Calculated properties

The reaction [C3H7O]* + Ru(tmm)(CO)3 → [C3H7O]Ru(tmm)(CO)2* + CO (Ru(tmm)(CO)3 = tricarbonyl(trimethylenemethane)ruthenium) at a full inhibitor layer of isopropanol (bound by iPrOH → C3H7O* + ½ H2; 5.0 per nm²), less one molecule per cell, on bare TiN(100) surface (1.78 nm² cell) was studied in rev-vdW-DF2//r²SCAN+rVV10 (remark: not checked against measurements; from a constrained structure, not a true saddle; other bonds change too), where its transition-state energy (relative to the separated reactants) equals 3.35 eV.